Simulation summary

Crystal & Symmetry & Case & Theory & Remark & ΔE$_f$ [eV per atom] & lab value \\
\hline
Ta3Mo2C5 & Immm & - & DFT (PBEsol) & - & -0.4 & - \\
As$_2$Ni & Fm$\bar{3}$m & - & MACE-MPA-0 (machine-learned potential) & - & -0.1 & - \\
Sc$_2$SeTe$_2$ & P$\bar{6}$m2 & - & DFT (PBE) & - & -1.2 & - \\
AlGa$_3$Hf$_8$Zr$_4$ & Fmm2 & - & DFT (LDA) & - & -0.2 & - \\
O$_4$SiTi & C2 & - & MACE-MPA-0 (machine-learned potential) & - & -3.1 & - \\
InGaSb2 & P3m1 & - & DFT (LDA) & doubtful: it includes the strain energy of another functional's geometry & -0.1 & - \\
CuHfRuTi & P4mm & - & DFT (PBE) & doubtful: it includes the strain energy of another functional's geometry & -0.4 & - \\
PVZr & Pnma & - & revPBE & doubtful: it includes the strain energy of another functional's geometry & -1.1 & - \\
BiSb$_3$Se$_4$Te$_2$ & Pm & two-dimensional crystal, 1 layer thick & DFT (r2SCAN) & doubtful: it includes the strain energy of another functional's geometry & -0.2 & - \\
O$_3$SSn$_2$ & R$\bar{3}$m & - & MACE-MPA-0 (machine-learned potential) & - & -1.3 & - \\
beta-brass (CuZn) & Pm$\bar{3}$m & - & DFT (PBE) & - & -0.1 & formation enthalpy = -23 kJ/mol \\
Al$_2$Bi$_3$Ga$_3$O$_{12}$ & R3 & - & DFT (PBE) & - & -1.8 & - \\
Ge2SiCN4O2 & P1 & - & DFT (r2SCAN) & doubtful: it includes the strain energy of another functional's geometry & -0.7 & - \\
Bi$_3$Ga$_2$In & I$\bar{4}$m2 & - & PET-OMat-S (machine-learned potential) & - & 0.0 & - \\
Mg$_3$P$_4$Sb$_2$ & P$\bar{4}$3m & - & DFT (PBE) & - & -0.1 & - \\
OPb & Pmn2$_1$ & - & vdW-DF2 & - & -1.3 & OPb (litharge, P4/nmm): formation enthalpy = -217.3 kJ/mol (298 K) \\